Calculated properties

Compound, Space group, Method, V/N [Å3/atom]
TlGaPAs, No. 156, DFT (PBEsol), 24.8